## second transition state in the aqueous cleavage of the Si-C bond of SiF3-CH2Cl (a cluster model of a low-k film, as made or after a plasma) by OH⁻, 3 further explicit waters, etchant at 1 mol/L, associative path; at this point: Si-O forms
ωB97M-V/SMD//B3LYP-D4 results
Si–C(leaving group) Wiberg bond index: 0.68
q_IAO(central Si): 1.88 e
leaving C atom charge (IAO): -0.69 e
WBI(Si–O, forming): 0.16

## third transition state in the aqueous cleavage of the Si-C bond of SiF3-CH2F (a cluster model of a low-k film, as made or after a plasma) by F⁻, 3 further explicit waters, etchant at 1 mol/L, associative path; at this point: Si-C breaks and H transfer
ωB97M-V/SMD//B3LYP-D4 results
Si–C(leaving group) Wiberg bond index: 0.27
q_IAO(central Si): 1.99 e
leaving C atom charge (IAO): -0.39 e

## TS2 of aqueous NH2O⁻ etching of the Si-C bond in Si(OH)2F-CH3, a low-k organosilicate glass cluster, 3 further explicit waters, etchant at 1 mol/L, associative path; at this point: Si-O forms and H transfer
ωB97M-V/SMD//B3LYP-D4 results
Si–C(leaving group) Wiberg bond index: 0.71
q_IAO(central Si): 1.75 e
leaving C atom charge (IAO): -0.92 e
WBI(Si–O, forming): 0.31

## intermediate in the aqueous cleavage of the Si-C bond of Si(OH)-CH2 at a corner of the cage Si4(CH2)6, whose other corners bear H (a cluster model of SiC) by OH⁻, 3 further explicit waters, etchant at 1 mol/L, associative path; at this point: adduct
ωB97M-V/SMD//B3LYP-D4 results
Si–C(leaving group) Wiberg bond index: 0.77
q_IAO(central Si): 1.53 e
leaving C atom charge (IAO): -1.08 e

## first transition state in the aqueous cleavage of the Si-C bond of Si(OH)2-CH2 in the ring Si(OH)2CH2(SiH2CH2) (a cluster model of SiC or SiCO) by HF, 3 further explicit waters, etchant at 1 mol/L, associative path; at this point: Si-F forms and H transfer
ωB97M-V/SMD//B3LYP-D4 results
Si–C(leaving group) Wiberg bond index: 0.78
q_IAO(central Si): 1.69 e
leaving C atom charge (IAO): -1.11 e
WBI(Si–F, forming): 0.20

## first intermediate in the aqueous cleavage of the Si-C bond of SiF3-CH2Cl (a cluster model of a low-k film, as made or after a plasma) by water, 3 further explicit waters, in pure water, associative path; at this point: adduct
ωB97M-V/SMD//B3LYP-D4 results
Si–C(leaving group) Wiberg bond index: 0.72
q_IAO(central Si): 1.94 e
leaving C atom charge (IAO): -0.70 e
WBI of the newly formed Si–O bond: 0.57

## second intermediate in the aqueous cleavage of the Si-C bond of SiF3-CH2NH2 (a cluster model of a low-k film, as made or after a plasma) by HF2⁻, 3 further explicit waters, etchant at 1 mol/L, associative path; at this point: adduct
ωB97M-V/SMD//B3LYP-D4 results
Si–C(leaving group) Wiberg bond index: 0.64
q_IAO(central Si): 1.91 e
leaving C atom charge (IAO): -0.58 e

## second transition state in the aqueous cleavage of the Si-C bond of SiF3-CH2F (a cluster model of a low-k film, as made or after a plasma) by HF2⁻, 3 further explicit waters, etchant at 1 mol/L, associative path; at this point: Si-F forms and H transfer
ωB97M-V/SMD//B3LYP-D4 results
Si–C(leaving group) Wiberg bond index: 0.70
q_IAO(central Si): 1.92 e
leaving C atom charge (IAO): -0.39 e
WBI(Si–F, forming): 0.16